## BaLaNO (Pca21)
MS1 results
calculated minimum direct band gap: 1.567 eV

## CaRuCuSi2 (calcium ruthenium copper silicide) (I-4m2), (100) facet, 8.0 Å thick film
DFT-r2SCAN results
work function: 3.9 eV

## intermetallic SrRuGa (101) (P4/nmm), 15.1 Å thick film
DFT-HSE06 results
work function: 3.7 eV

## intermetallic MnCu3Al4 (110) (P4/mmm), 8.2 Å thick film
DFT-HSE06 results
work function: 4.5 eV

## Ta8Ni (I4/mmm), (110) surface, 13.5 Å film
optB88-vdW results
DOS within ~0.2 eV of EF: 1.094 states/eV per atom

## intermetallic RuCoAl (F-43m), neutral antisite Al on the Ru sublattice, 24-atom supercell, referenced to the pure elements
rMS-RPBEl results
remark: doubtful: it includes the strain energy of another functional's geometry
defect formation energy: 0.6 eV

## MgV2O4 (magnesium vanadium oxide) (R3m), Mg-site Au (4-fold site), sublattice concentration 1/4
DFT-PBEsol results
substitution energy E_sub: 5.7 eV

## Ti2SbTe2 (R-3m)
rVV10 results
calculated band-gap energy: 0.0 eV

## intermetallic Ta3Mo8 (C2/m), Ta-site Hf (site 2 of 2), sublattice concentration 1/9
DFT-HSE06 results
DOS within ~0.4 eV of EF: 0.396 states/eV per atom

## MoNiSi (molybdenum nickel silicide) (Pnma), (100) facet, 8.9 Å thick film
DFT-PBEsol results
work function: 4.8 eV

## Zr3InB (Pm-3m), neutral Zr vacancy, 35-atom cell, from the pure elements
r2SCAN+SOC results
remark: doubtful: it includes the strain energy of another functional's geometry
defect formation energy: 3.4 eV

## Cu7BiO12 (copper bismuth oxide) (Im-3)
PBEsol+DMFT results
maximum dynamically screened moment of a d shell in the paramagnetic state: 0.160 μ_B
largest instantaneous d-electron local moment: 0.988 μ_B